Simulation summary

compound & symmetry & functional & remark & polycrystalline transverse sound velocity [km s⁻¹] & Debye temperature (elastic) [K] & measured \\
\hline
MgCs$_2$Ge & Cmcm & r²SCAN & - & 1.207 & 115.2 & - \\
Sc$_4$SbTe$_3$ & P2/c & MACE-MPA-0 (machine-learned potential) & - & 2.333 & 262.1 & - \\
In$_5$FeY$_3$ & P-62m & GGA-PBEsol & not the ground state & 2.410 & 280.8 & - \\
CuCo$_3$Ti$_2$ & R-3m & GGA-PBEsol & - & 3.444 & 498.9 & - \\
KNiRhCl6 & P-31c & PET-OMat-S (machine-learned potential) & - & 1.914 & 213.7 & - \\
Ru$_{2}$Rh$_{4}$CoCu & C222, no. 21 & GGA-PBEsol & - & 3.455 & 489.0 & - \\
Co$_{12}$LaB$_6$ & R-3m & GGA-PBEsol & - & 4.057 & 628.5 & - \\
ordered Mg$_2$PdGa$_{0.5}$Al$_{0.5}$ & P-62m & PET-MAD-S 1.6 (machine-learned potential) & - & 2.959 & 375.5 & - \\
AlCoBa$_2$ & R3m & GGA-PBEsol & doubtful & 0.889 & 92.99 & - \\
KTaO3 & Cmmm & GGA-PBEsol & - & 3.093 & 433.8 & KTaO3 (Pm-3m): Debye temperature 311 K (single crystal) \\
Al$_4$Mn$_2$Sc & I4/mmm & r²SCAN & - & 4.311 & 566.4 & - \\
CsCaClBr2 & Cmcm & GGA-PBEsol & - & 1.643 & 169.6 & - \\